compound  case  method  remark  log10 of the equilibrium fractional coverage by the intact molecule, ignoring reactions (250 °C)
bare W(110) surface  bis(cyclopentadienyl)dimethylhafnium adsorbed on a full inhibitor layer of butanethiol (bound by BuSH → C4H9S* + ½ H2; 6.1 per nm²), less one molecule per cell,, in-plane cell area 1.48 nm², pressure of the gas 10 Pa  transition-state theory on rev-vdW-DF2//r2SCAN+rVV10  not checked against measurements; the reference layer relaxed to a lower form; with estimated vibrations  -9.8